Calculated properties

SrTiRuO6 in P2, monoclinic; HSE06; calculated direct band gap 0.50 eV
Y5Ru2Sb in I4/mcm, tetragonal; r2SCAN; volume-normalized absorption cross section of a small nanosphere in water (400–700 nm) 16 μm²/μm³; volume-normalized absorption cross section of a small nanosphere in water (700–1350 nm) 5.3 μm²/μm³